Simulation summary

The (100) surface of SrMnSb2 in P4/nmm (4.4 Å film) was studied in r²SCAN (remark: not the ground state; doubtful: it includes the strain energy of another functional's geometry), where its surface formation energy equals 0.55 J m⁻².
The (010) surface of Fe4Ni5 in Immm (8.8 Å film) was studied in MACE-MPA-0 (machine-learned potential) (remark: doubtful: a label or description may not fit the structure that was computed), where its surface formation energy equals 2.92 J m⁻².
Within GGA-PBEsol, the (001) surface of LaCoGe₂ in Cmcm (6.3 Å film) is found to have a surface formation energy of 1.33 J m⁻².
Within WC, the (001) surface of In₂BiTe in Cmcm (9.2 Å film) (remark: doubtful: it includes the strain energy of another functional's geometry) is found to have a surface formation energy of 0.33 J m⁻².
Within vdW-DF-cx, the (101̄0) surface of Pt₂Pd₇ in P6̄2m (13.1 Å film) (remark: doubtful: it includes the strain energy of another functional's geometry) is found to have a surface formation energy of 2.01 J m⁻².
The (110) surface of TiMo₃ in Fm3̄m (11.0 Å film) was studied in r2SCAN+SOC, where its surface formation energy equals 2.71 J m⁻².
Within r²SCAN, the (010) surface of SnGeTe₃ in Ima2 (12.6 Å film) (remark: doubtful: it includes the strain energy of another functional's geometry) is found to have a surface formation energy of 0.12 J m⁻².
Within GGA-PBEsol, the (101̄0) surface of Y₃AsS₂ in P3̄m1 (13.6 Å film) is found to have a surface formation energy of 1.34 J m⁻².
Within DFT-LDA, the (10-10) surface of NiCu in P63/mmc (4.3 Å film) (remark: doubtful: it includes the strain energy of another functional's geometry) is found to have a surface formation energy of 2.60 J m⁻².
The (110) surface of NaCl-type InAs (16.0 Å film) was studied in GGA-PBEsol, where its surface formation energy equals 0.64 J m⁻². Measurements on InAs (F-43m) find a surface energy of 0.43 J/m² (single crystal, (110) face, indentation).
Within PET-OMat-S (machine-learned potential), the (100) surface of Ti₂Ni₂Al in P4/mbm (10.1 Å film) is found to have a surface formation energy of 2.18 J m⁻².
Within DFT-LDA, the (100) surface of BaAu₂SnSb in I4̄m2 (7.1 Å film) (remark: doubtful: it includes the strain energy of another functional's geometry) is found to have a surface formation energy of 0.93 J m⁻².
The (001) surface of monoclinic wolframite-type CuWO₄ (5.0 Å film) was studied in HSE (remark: not the ground state), where its surface formation energy equals 0.55 J m⁻².
The (110) surface of Cs₂Pt₃Te₄ in Fmmm (12.1 Å film) was studied in HSEsol (remark: doubtful: it includes the strain energy of another functional's geometry), where its surface formation energy equals 0.78 J m⁻².
Within r2SCAN+rVV10, the (100) surface of Nb5Ni in Cmmm (9.1 Å film) is found to have a surface formation energy of 2.51 J m⁻².
Within r2SCAN+D3(BJ)-ATM, the (101̄1) surface of CaIr₂O₆ in P3̄1m (13.2 Å film) (remark: doubtful) is found to have a surface formation energy of 0.99 J m⁻².
The (100) surface of BaCaAsF in P4/nmm (9.4 Å film) was studied in r²SCAN, where its surface formation energy equals 0.61 J m⁻².
Within MACE-MPA-0 (machine-learned potential), the (100) surface of KNi₂Sb₂P₂ in Immm (6.3 Å film) is found to have a surface formation energy of 0.52 J m⁻².
Within DFT-LDA, the (100) surface of CeAgAs₂ in P4/nmm (4.0 Å film) (remark: doubtful: it includes the strain energy of another functional's geometry) is found to have a surface formation energy of 1.28 J m⁻².
The (100) surface of TaNb₂Si₂ in P4/mbm (13.4 Å film) was studied in PET-OMAD-S (machine-learned potential), where its surface formation energy equals 2.66 J m⁻².
The (100) surface of TaCo₂Ni in I4̄m2 (7.2 Å film) was studied in EAM (force field), where its surface formation energy equals 2.18 J m⁻².
The (112̄0) surface of Pt₂AgB in R3m (4.5 Å film) was studied in PET-MAD-S 1.6 (machine-learned potential), where its surface formation energy equals 1.39 J m⁻².
The (101̄0) surface of Ti₂TaRu₆Al₃ in P3̄m1 (7.4 Å film) was studied in vdW-DF2 (remark: doubtful: it includes the strain energy of another functional's geometry), where its surface formation energy equals 2.15 J m⁻².
Within HSE12s+SOC, the (112̄0) surface of HfWN in P3m1 (6.2 Å film) (remark: doubtful: it includes the strain energy of another functional's geometry) is found to have a surface formation energy of 2.47 J m⁻².